First-principles data

Cd4TeS3 in P-4m2 / DFT-r2SCAN / magnetic moment per atom: 0.00 μB per atom